First-principles data

Calculations on the gas-phase dissociative ionization e⁻ + MoO2Cl(NEtMe) → MoO2(NEtMe)⁺ + Cl + 2 e⁻ with r2SCAN-D4//ωB97X-D3(BJ) (remark: not checked against measurements) yield a thermochemical threshold E$_{th}$(0 K) of 12.24 eV.
With B3LYP-D4/C-PCM with no outer waters, we obtain for aqueous [Al(C2F3O2)(H2O)5]²⁺ (octahedral, singlet, ligand bound by 1 carboxyl O; ligand, in any protonation state: trifluoroacetate) a maximum harmonic vibrational wavenumber of 3804 cm^-1.
Calculations on AlN (space group P6$_3$mc, No. 186) (wurtzite structure, under a constant hydrostatic tension of 2 GPa, in tension along [0001], other stresses relaxed, stress and strain counted from the hydrostatic state) with r2SCAN yield a ΔH at tensile strain ε = 15% of 232.0 meV per atom, a ΔH at tensile strain ε = 16.2% of 264.1 meV per atom and a ΔH at tensile strain ε = 17.5% of 295.4 meV per atom.
Calculations on an inhibitor layer of isopropanol (bound by iPrOH + OH* → C3H7O* + H2O) on SiOCH model surface of methylated a-SiO$_2$ (2.8 Si-CH$_3$/nm², 1.4 OH/nm²) (1.45 nm² cell) with optB88-vdW//r2SCAN+rVV10 (remark: r2SCAN+rVV10 missed its lab check on layers' densities and losses; another form might fill its gaps; one patch of a glass that a learned potential made; the slab may have a lower form; this layer may not form) yield a saturation density of molecules, until sites are exhausted or further molecules bind over 0.5 eV more weakly than the first of 0.7 molecules per nm².
With RPBE + dilute-defect thermodynamics, we obtain for interstitial lutetium (Lu$_\text{i}$) in LuSi (space group Cmcm, No. 63) (in an open site, not as a dumbbell, lowest such form found) (remark: not checked against measurements) an apparent activation energy of defect formation at 300 °C in the perfectly stoichiometric compound of 6.71 eV, an apparent defect formation energy at 300 °C, 0.2 at.% excess Lu of 4.86 eV and an apparent defect formation energy at 300 °C, 0.2 at.% excess Si of 7.94 eV.
With r2SCAN+rVV10, we obtain for the reaction Hf(HCOO)* + 3 F* → Hf vacancy + HfF3(HCOO)(g) at a top Hf atom (originally bonded to 5 F and 1 O) on F-covered amorphous HfO$_2$ (6.7 F atoms/nm²) (1.19 nm² cell) (remark: not checked against measurements; one patch of a glass that a learned potential made; the surface is metastable, as it has a lower form) an energy change on desorption of the etch product of 4.69 eV.
With PBEsol + Landauer transport, we obtain for substitutional Al (on Ti) at the (113) twin interface in Strukturbericht C54 TiSi$_2$ (2.79 solute atoms per nm², with a the shortest axis and c the longest) (remark: the same calculation in r2SCAN missed its lab check on pure metals' clean boundaries; may not be converged) a change in specific resistance relative to the clean grain boundary of 0.4 fΩ m², an ASR (area-specific resistance) of 2.06 fΩ m², an average reflection probability R of 55.2 % and a Landauer conductance per unit area of 0.2686 ×10¹⁵ S/m².
Calculations on Ir (space group Fm-3m, No. 225) (under a constant hydrostatic pressure of 8 GPa, in shear on (111) along [11-2], other stresses relaxed, stress and strain counted from the hydrostatic state) with RPBE (remark: not checked against measurements; in r2SCAN an instability sets in before the peak) yield an ideal shear strength (first maximum of the true stress) of 19.4 GPa and an engineering shear strain at peak shear stress of 15.2 %.
Calculations on an In atom (neighbours O at 2.08, 2.09, 2.15 and 2.17 Å; nearest metal Zn at 3.35 Å; 2.25 Å from the defect) at an O vacancy (charge +1; the missing O was bonded to 2 In and 2 Zn; nearest metals Zn at 1.7 Å, In at 2.3 Å, In at 2.8 Å, Zn at 3.1 Å and Ga at 3.1 Å) in amorphous multicomponent oxide with In, Ga and Zn cations in a mole ratio of 1:1:2 with r2SCAN (remark: a learned potential made the glass; it may ionize in a larger cell; this form is never the stable one in HSE06) yield a s-channel spin population in the atom's projector augmented-wave sphere of 0.005 electrons, a p-orbital spin population in the atom's PAW sphere of 0.000 electrons and a d spin density integrated over the atom's PAW sphere of 0.000 electrons.
With HSE06 on r2SCAN geometries, we obtain for a Ga atom (bonded to 4 O; 3.34 Å from the defect) at an O vacancy holding one H (charge +1; as H on metal; the missing O was bonded to 1 In, 1 Ga and 1 Zn; nearest metals Ga at 1.8 Å, In at 2.3 Å, Zn at 2.6 Å, Ga at 3.3 Å and Zn at 3.5 Å) in amorphous multicomponent oxide with In, Ga and Zn cations in a mole ratio of 2:1:1 (remark: such values missed their lab check; a learned potential made the glass) a ⁷¹Ga quadrupolar coupling constant C_Q of 17.2 MHz.
Calculations on Mo (space group Im-3m, No. 229) (in uniaxial strain normal to (110), lateral lattice held) with r2SCAN (remark: not checked against measurements; approximate; only a few wavevectors were tested) yield a Cauchy stress at the first lattice instability (soft-phonon type) of 43.9 GPa and a tensile ε$_{eng}$ at instability onset of 20.9 %.
With PBE0-D3(BJ), we obtain for the gas-phase reaction SbH2(NEtMe) → SbH + HNEtMe a transition-state imaginary wavenumber (magnitude) of 1449 cm^-1, a transition-state Sb-H bond length (bond being broken) of 1.801 Å, a transition-state Sb-N bond length (bond being broken) of 2.197 Å and a d(N-H) of the forming bond in the transition state of 1.510 Å.
Calculations on an O vacancy near the interface of amorphous Al2O3 on amorphous SiO2 (4.1 Å into the amorphous Al2O3 from interface 2, at a site bonded to 3 Al, Fermi level at the VBM of amorphous Al2O3, against O2 molecules) with r2SCAN (remark: one site in one model; includes a wider rearrangement of the stack; the carrier is trapped on other atoms nearby; not checked against measurements) yield a formation energy, charge state +1 of 3.15 eV.
With PBE0-D3(BJ)//ωB97X-D3(BJ), we obtain for the gas-phase dissociative ionization e⁻ + HiPr-fmd → (CH3)2CHNCHNH⁺ (rearranged) + iPr + 2 e⁻ (parent molecule: N,N'-diisopropylformamidine) a thermochemical threshold E$_{th}$(0 K) of 9.16 eV.
With r2SCAN, we obtain for an O atom (bonded to 1 Ga and 2 Zn; 2.54 Å from the defect) at interstitial H (charge +1; as a hydroxyl; nearest metals Ga at 2.3 Å, In at 2.6 Å, Ga at 2.6 Å, Zn at 2.7 Å and Ga at 2.9 Å) in InGaZnO$_4$ in the amorphous phase (remark: such values missed their lab check; a learned potential made the glass) a ¹⁷O C_Q of 5.26 MHz and an electric field gradient asymmetry parameter of 0.31.
Calculations on a single gas-phase pair of neutral Se and Ru atoms (lowest electronic state found, relative to the separate atoms) with scalar-relativistic r2SCAN (remark: not checked against measurements) yield an interaction energy at a separation of 1.3 Å of 39.65 eV, an interaction energy at a separation of 1.4 Å of 23.35 eV, an interaction energy at a separation of 1.5 Å of 13.05 eV, an interaction energy at a separation of 1.6 Å of 6.558 eV, an interaction energy at a separation of 1.8 Å of -0.503 eV and an interaction energy at a separation of 2 Å of -3.226 eV.